DFT results

compound; symmetry; theory; site moments (Ni) [μB]; site moments (V) [μB]
RbNiVS3; P21/m; r2SCAN; -0.91; 1.40